crystal, symmetry, method, CBM effective mass [mₑ]
ordered Ba0.5Sr0.5Hf0.75Zr0.25O3, No. 99, GGA-PBEsol, 0.47